TlNbSe3 in P21/c; r2SCAN+rVV10; modulus of rigidity 18 GPa; modulus of elasticity in tension 46 GPa
Ni2VO4F in P21/c; r2SCAN+U; modulus of rigidity 40.5 GPa; modulus of elasticity in tension 105 GPa
MgNi2Pb intermetallic in Fm-3m; r2SCAN; modulus of rigidity 37 GPa; modulus of elasticity in tension 100 GPa
titanium tin oxide (Ti5Sn3O) in P63/mcm; r2SCAN+rVV10; modulus of rigidity 73 GPa; modulus of elasticity in tension 185 GPa
La3Sc3Sb5Te in P3m1; r2SCAN; modulus of rigidity 34 GPa; modulus of elasticity in tension 87 GPa
tetragonal scheelite BiVO4; r2SCAN; modulus of rigidity 46 GPa; modulus of elasticity in tension 123 GPa
Sc4As3Se in Cmmm; r2SCAN; modulus of rigidity 63 GPa; modulus of elasticity in tension 154 GPa
magnesium niobium oxide (MgNbO3) in R-3; r2SCAN; modulus of rigidity 82 GPa; modulus of elasticity in tension 213 GPa